First-principles data

r2SCAN run on Ca8CuAg2 (space group Cm) finished: 3d-projected local density of states at the Fermi level per eV per calcium atom = 0.66, 3d-projected local density of states at the Fermi level per eV per copper atom = 0.049, 4d-projected local density of states at the Fermi level per eV per silver atom = 0.028
r2SCAN run on LiSmGe (space group P-62m) finished: shear elastic modulus = 45.9 GPa, Young's modulus = 110 GPa, negative ratio of transverse to axial strain = 0.20, D_calc = 5.91 g/cm^3, modulus of hydrostatic compression = 60.3 GPa, Ranganathan–Ostoja-Starzewski anisotropy index = 0.26
r2SCAN+rVV10 run on NaBaBi (space group P-62m) finished: mn* parallel to the (001) plane = 0.12 mₑ, electron mass parallel to the c-axis = 0.18 mₑ
r2SCAN+rVV10 run on KBaSbS4 (space group P21/m) finished: me* (DOS) = 0.61 mₑ, effective DOS Nc (T = 300 K) = 1.2e+19 cm⁻³, splitting between the lowest and second-lowest conduction bands = 0.23 eV, hole effective mass mp* = 0.84 mₑ, hole density-of-states effective mass = 4.5 mₑ, 300 K effective density of valence-band states NV = 2.4e+20 cm⁻³
r2SCAN+U+rVV10 run on FeSn2(BO3)2 (space group C2/m) finished: B 2p orbital occupancy per atom = 1.0, normalized first moment of the occupied B 2p projected density of states about the VBM = -6.35 eV, O 2p orbital occupancy per atom = 5.0, normalized first moment of the occupied O 2p projected density of states about the VBM = -4.69 eV
r2SCAN run on SrMg2GaGe (space group I4mm) finished: plasma frequency = 4.17 eV, r.m.s. Fermi speed = 7.86 ×10⁵ m/s, electrical resistivity times electron MFP = 23.2 ×10⁻¹⁶ Ω m², smallest principal plasma frequency = 3.03 eV, Drude plasma energy (maximum over directions) = 4.63 eV, product of bulk resistivity and mean free path (ρ0λ) along the optimal axis = 19.1 ×10⁻¹⁶ Ω m²
r2SCAN+U run on NaUBr6 (space group C2) finished: shortest U–Br bond length = 2.69 angstrom, shortest Na–Br bond length = 2.94 angstrom
r2SCAN run on VCo2Ni (space group R-3m) finished: 3d-projected local density of states at the Fermi level per eV per vanadium atom = 0.42, 3d-projected local density of states at the Fermi level per eV per cobalt atom = 0.56, 3d-projected local density of states at the Fermi level per eV per nickel atom = 0.63
HSE06 run on KCeIn2Br6 (space group R3) finished: size of the largest magnetic moment inside any cerium atomic sphere = 0.99 Bohr magnetons
r2SCAN+rVV10 run on La5Si2P2 (space group Cmce) finished: mean La Bader volume = 23.9 Å³, mean Si Bader volume = 29.2 Å³, mean P Bader volume = 31.3 Å³
r2SCAN run on Sr2CaAl9 (space group R-3m) finished: shortest Al–Al bond length = 2.70 angstrom, shortest Ca–Al bond length = 3.32 angstrom, shortest Sr–Al bond length = 3.33 angstrom
r2SCAN+rVV10 run on GdCl3·6H2O (space group P2/c) finished: single-crystal elastic constant C46 = 0.8 GPa